In-Ga-O in the amorphous phase (In:Ga at. ratio 2:1), O atom (bonded to 2 In and 1 Ga; 3.83 Å from the defect) at an O vacancy holding one H (charge -1; as H on metal; the missing O was bonded to 1 In and 2 Ga; nearest metals Ga at 1.8 Å, Ga at 2.0 Å, In at 2.4 Å, Ga at 2.8 Å and In at 3.1 Å)
functional: HSE06 on r²SCAN geometries
remark: such values missed their lab check; a learned potential made the glass; it may ionize in a larger cell; metals trap two of the electrons, and in HSE06 such forms are almost never as stable as charge +1
C_Q(¹⁷O): 6.25 MHz

In-Zn-O in the amorphous phase (In:Zn at. ratio 1:5), In atom (bonded to 6 O at 2.15 to 2.30 Å), quenched structure 6, no defects
functional: LAK on r²SCAN geometries
remark: such values missed their lab check, which had only other elements; a learned potential made the glass
nuclear quadrupole interaction constant C_Q(¹¹⁵In): 137 MHz